Computed values

free pair of neutral vanadium and zirconium atoms, lowest-lying state found, unrestricted orbitals by scalar-relativistic ωB97M-V (remark: unlike r2SCAN's) => number of unpaired electrons (n_α − n_β) at r = 1.6 Å 3
Sc-doped wurtzite AlN with Sc on 41.7% of cation sites, (0001) film, +1% epitaxial strain, one Al28Sc20N48 SQS supercell, single-domain state by GGA-PBEsol (remark: not checked against measurements) => stiffness tensor element c11 281 GPa, stiffness tensor element c12 154 GPa, stiffness tensor element c13 138 GPa, stiffness tensor element c33 117 GPa, stiffness tensor element c44 110 GPa
HF adsorbed on the W (110) facet by RPBE//rev-vdW-DF2 (remark: the same calculation in rev-vdW-DF2 missed its lab check) => E_ads (negative if bound) -0.04 eV
free pair of neutral nitrogen and neon atoms, energies in the center-of-mass system, collision at zero impact parameter, lowest state found by scalar-relativistic LDA (remark: not checked against measurements) => classical turning point at 1 eV 1.783 Å, classical turning point at 3 eV 1.536 Å, classical turning point at 10 eV 1.072 Å, classical turning point at 30 eV 0.826 Å, classical turning point at 100 eV 0.609 Å, classical turning point at 300 eV 0.4347 Å
gaseous Hnacnac, name: N,N'-dimethyl-2,4-pentanediimine (enamine) by r²SCAN-D4//ωB97X-D3(BJ) => adiabatic ionization potential 6.72 eV
an O vacancy with added 2 F near the interface of amorphous SiO2 on amorphous InGaZnO4 (model 2), 5.7 Å into the amorphous SiO2 from interface 2 by HSE (remark: one site in one model) => spin-only total magnetic moment of the supercell, charge state 0 0.00 Bohr magnetons
gaseous BH2(NCO), name: (isocyanato)borane by binary-encounter-Bethe (BEB) theory on Hartree-Fock orbitals with an ωB97M-V threshold (remark: not checked against measurements) => total ionization cross section at an incident electron energy of 12 eV 0.0898 Å², total ionization cross section at an incident electron energy of 15 eV 0.477 Å², total ionization cross section at an incident electron energy of 20 eV 1.58 Å², total ionization cross section at an incident electron energy of 30 eV 3.71 Å², total ionization cross section at an incident electron energy of 50 eV 5.70 Å², total ionization cross section at an incident electron energy of 70 eV 6.32 Å²
CH3CH2CHC(a) → CH3CHCHC(a) + H(a) step on the C49-TiSi2(021) slab terminated by Si (bulk cell with a < c < b) by rev-vdW-DF2 => C-H bond length in the transition state (breaking bond) 1.59 Å, magnitude of the TS imaginary frequency with the slab atoms held fixed 852 cm^-1, q_Bader(ads) at the TS -1.86 e, zero-point energy correction to the forward activation energy -0.17 eV
diamond cubic Si, N_{Si}, charge 0, spin 1/2, about C3v symmetry, nucleus: Si with 3 Si at 2.32 Å, with the most spin by PBEsol on HSE06 geometries (remark: the isotropic part lacks core polarization) => ²⁹Si isotropic hf coupling (A_xx + A_yy + A_zz)/3 -140 MHz, axial component b of the ²⁹Si hyperfine tensor (A∥ = a + 2b) -44.5 MHz
gas-phase ion-pair formation e⁻ + HNEtMe → NHEt⁺ (rearranged) + CH3⁻ + e⁻, parent molecule: ethylmethylamine by r²SCAN-D4//ωB97X-D3(BJ) (remark: not checked against measurements) => thermodynamic threshold energy at 0 K 8.64 eV
excess Ru atom in non-crystalline GeSe2, total charge -1, E_F halfway between the band edges, sample mean over cells with the metal at each cell's lowest-energy site by PBEsol on r²SCAN geometries (remark: not checked against measurements; a learned potential made the glass; the guest binds to a flaw of the glass in some cells; an electronic state is unsure; this method may prefer other sites) => solution energy referenced to bulk Ru 0.16 eV, incorporation energy relative to an isolated Ru atom -7.60 eV
ZrO2:Mg (3.12 cat%) in the monoclinic P21/c phase with compensating V_O on 1.56% of sites, -3% biaxial strain relative to the polar phase's (001) plane, lowest-energy orientation for this phase, one Zr31MgO63 SQS cell by r²SCAN (remark: not checked against measurements) => mean strain-clamped static permittivity, electronic plus ionic 18.4, ε_⊥ at constant strain (long axis ∥ film normal, twofold axis in the film plane) 15.9, mean optical dielectric constant 4.80, lowest principal clamped static permittivity ε^S 15.7, intermediate principal low-frequency dielectric constant at constant strain, ionic plus electronic 19.4, ε_max^S (static, largest principal value) 20.1
free-standing ZrO2 slab (parent phase: antipolar orthorhombic Pbca, orientation: (100), cation layers: 12), pristine surface, indexed using lattice parameters 10.1, 5.3 and 5.1 Å by r²SCAN+rVV10 (remark: not checked against measurements) => average bond length d_avg of surface O coordinated to 2 metal atoms 1.99 Å, mean Bader charge q_B of μ_2-O at the surface -1.23 e, average bond length d_avg of surface O coordinated to 4 metal atoms 2.23 Å, mean Bader charge q_B of μ_4-O at the surface -1.37 e
the aqueous conversion of [Ga(C6H6O7)(H2O)4]⁺ (octahedral, singlet, ligand bound by 1 alcohol O and 1 carboxyl O, protonated at carboxyl O ×2) to [Ga(C6H7O7)(OH)(H2O)3]⁺ (octahedral, singlet, ligand bound by 1 alcohol OH and 1 carboxyl O, protonated at carboxyl O ×2 and coordinated alcohol O), balanced by liquid water; ligand, in any protonation state: citrate by PBE0-D3(BJ)/SMD//B3LYP-D4 with no outer waters (remark: not checked against measurements) => standard Gibbs energy change (ΔG°, 25 °C) 14.9 kJ mol⁻¹
monoclinic HfO2(-111) hydroxylated to 2.3 bridged and 2.3 terminal OH groups/nm², C atom (bonded to H, O and C, and to O of the surface) of intact adsorbed butanal, coverage = 0.76/nm2 by HSE06 ΔSCF on r²SCAN+rVV10 geometries (remark: not checked against measurements; a bond of the surface opens) => core-level C 1s binding-energy shift (relative to C bonded to H, O and C in gaseous butanal) -1.43 eV
the reaction NH3* → NH2* + H* on Ru(0001) precovered with 5.9 NH per nm², 1.02 nm² cell by rev-vdW-DF2 (remark: this method missed its lab check on clean surfaces' barriers; any barrier to entering the layer is left out) => E_TS − E(gas-phase reactant) 0.24 eV
ScAl7N8 in Cm, C on Al's site, an ordered alloy, on the 2a site with 4 N neighbours at a mean 1.91 Å by r²SCAN with HSE06 band edges (remark: the host's gap may be too narrow; this method missed its lab check) => (-/+) thermodynamic transition level above the valence band edge 3.36 eV, (-/+) thermodynamic transition level below the conduction band edge 1.99 eV, (2-/-) thermodynamic transition level above the valence band edge 4.92 eV, (2-/-) thermodynamic transition level below the conduction band edge 0.43 eV
bare Pt(111), one impact of a neutral 4 eV Xe atom, incident at 45° from the normal, on a line that passes 0.97 Å from Pt at the top and 1.34 Å from Pt at the top, slab at 0 K, at the moment of the greatest force on the projectile by RPBE on r²SCAN geometries (remark: not checked against measurements; one trajectory, not a mean) => potential energy change ΔE_pot from the resting slab and far-off projectile 2.37 eV
amorphous In-Ga-Zn oxide (In:Ga:Zn = 3:1:1), Zn atom (neighbours O at 1.90, 1.91, 1.98 and 2.11 Å; nearest metal In at 3.06 Å; 2.87 Å from the defect) at interstitial H (charge +1; as a hydroxyl; nearest metals In at 2.6 Å, In at 2.7 Å, Zn at 2.9 Å, In at 2.9 Å and In at 3.1 Å) by HSE06 on r²SCAN geometries (remark: such values missed their lab check; a learned potential made the glass) => C_Q(⁶⁷Zn) 33.7 MHz, quadrupolar asymmetry parameter η_Q 0.12
MgO(100) (clean surface), C atom (in CHO2; bonded to H and 2 O) of reacted HCOOH (split into CHO2 (on Mg) and H (on O)), coverage = 0.71/nm2 by r²SCAN on r²SCAN+rVV10 geometries (remark: other products may be lower; less sure, as electrons probably drifted into a level that the hole pulls down) => Bader charge on core-ionised C, counting the hole's positive charge 0.47 e, number of electrons gained by the adsorbate on core-hole formation from Bader analysis, which overestimates the charge transfer 0.30
ionizing collision of an electron with a free IrOF3 molecule producing IrF3 + O⁺ + 2e by r²SCAN-D4//ωB97X-D3(BJ) (remark: not checked against measurements) => thermodynamic threshold energy at 0 K 18.11 eV
threefold-coordinated O with a dangling bond (bonded to three Hf) near the a-HfO2/monolayer-MoS2 interface, 1.5 Å deep in a-HfO2, measured from interface 2 by HSE06+D3(BJ) (remark: one site in one model; a metastable level; the defect moves or rebonds away from this site; this method missed its lab check) => ε(+1/0) − E_VBM (monolayer MoS2) 0.82 eV, transition level below conduction band of monolayer MoS2 (+1/0) 1.30 eV, thermodynamic charge-state transition energy (+1/0) measured from the valence band top of amorphous HfO2 1.72 eV, (+1/0) charge transition level below the CBM of amorphous HfO2 3.84 eV
tetragonal Al2Cu in I4/mcm, N interstitial migration, at the highest-energy transition state for diffusion along [001], N coordinated by 5 Al by r²SCAN (remark: rough, from a coarse k-mesh) => defect relaxation volume 7.6 Å3
reaction Mo(N(CH3)2)(NH)* → Mo(HN(CH3)2)N* on Mo/N-terminated β-Mo2N(001) by rev-vdW-DF2 (remark: this method puts whole depositions too far uphill; the program warned about an electronic state) => Δ_rE for separately adsorbed species 0.71 eV